Calculated properties

Within r2SCAN+rVV10, the reaction Mo(NtBu)2(NMe2)* + H2 → MoH(NtBu)(NHtBu)(NMe2)* on β-Si3N4(0001) with 6.0 OH and 6.0 NH per nm², carrying the product of O-H* + Mo(NtBu)2(NMe2)2 → O-Mo(NtBu)2(NMe2)* + HNMe2 (1.50 nm² of surface per supercell) (remark: the precursor's own reaction is doubtful; the slab has a lower form) is found to have a d_TS(H–N) of the bond formed in the reaction of 1.29 Å, a d_TS(Mo–H) of the bond formed in the reaction of 1.86 Å, a transition-state distance of the cleaved H-H bond of 1.12 Å and a lower limit of the transition-state imaginary frequency of 1264 cm⁻¹.
Within r2SCAN+rVV10, the reaction BuSH → SBu* + H* (by S-H scission, with the H going to the surface's N; BuSH = butanethiol) on clean c-TaN(100), distorted (1.54 nm² of surface per supercell) (remark: a structure isn't fully relaxed; the ideal slab's distortion is peculiar to this cell) is found to have a d_TS(H–N) of the bond formed in the reaction of 1.49 Å, a d_TS(S–H) of the bond cleaved in the reaction of 1.54 Å and a lower limit of the transition-state imaginary frequency of 872 cm⁻¹.
Within r2SCAN+rVV10, the reaction C2H5S2* → C2H4S + S* + H* at a full inhibitor layer of 1,2-ethanedithiol (bound by ethanedithiol → C2H5S2* + ½ H2; 3.4 per nm²) on bare TiN(100) (1.78 nm² cell) is found to have a d_TS(H–N) of the bond formed in the reaction of 1.08 Å, a d_TS(S–C) of the bond cleaved in the reaction of 2.13 Å, a d_TS(C–H) of the bond cleaved in the reaction of 1.93 Å and a lower limit of the transition-state imaginary frequency of 393 cm⁻¹.